DFT results

HSE06 run on aluminum nitride, titanium–beryllium defect pair (Ti(Al)–Be(Al)), ground-state configuration in each charge state (remark: not checked against measurements) finished: lowest principal value of the force dipole tensor at defect charge q = +1, Fermi level at the top of the valence band (positive when it dilates the crystal) = -2.2 eV, middle eigenvalue of the elastic dipole tensor, charge state +1, E_F at the valence band maximum (positive for lattice expansion) = -2.0 eV, largest elastic dipole eigenvalue at charge +1, Fermi energy at the valence-band maximum (positive if the lattice expands) = 6.7 eV
HSE06 run on sapphire (aluminum oxide), interstitial manganese atom, in the lowest-energy configuration along its migration path (remark: a rival form or path lies close; the supercell may bias an open shell's anisotropy; not checked against measurements) finished: lowest principal value of the force dipole tensor at defect charge q = +1, Fermi level at the top of the valence band (positive when it dilates the crystal) = 10.1 eV, middle eigenvalue of the elastic dipole tensor, charge state +1, E_F at the valence band maximum (positive for lattice expansion) = 10.1 eV, largest elastic dipole eigenvalue at charge +1, Fermi energy at the valence-band maximum (positive if the lattice expands) = 24.0 eV
DD-r²SCAN run on HfZrO4 (space group Pc), Mg on Hf's site next to Sc on Hf's site, an ordered alloy, in its lowest form at each charge (remark: the pair may not be bound; not checked against measurements) finished: lowest principal value of the force dipole tensor at defect charge q = -3, Fermi level at the top of the valence band (positive when it dilates the crystal) = -0.1 eV, middle eigenvalue of the elastic dipole tensor, charge state -3, E_F at the valence band maximum (positive for lattice expansion) = 9.4 eV, largest elastic dipole eigenvalue at charge -3, Fermi energy at the valence-band maximum (positive if the lattice expands) = 10.5 eV
r2SCAN run on cubic diamond (carbon), silicon–magnesium defect pair (Si(C)–Mg(C)), ground-state configuration in each charge state finished: lowest eigenvalue of the elastic dipole tensor in charge state 0 (positive for lattice expansion) = 11.0 eV, intermediate eigenvalue of the elastic dipole tensor in charge state 0 (positive for lattice expansion) = 59.9 eV, largest principal value of the elastic dipole tensor in charge state 0 (positive for lattice expansion) = 59.9 eV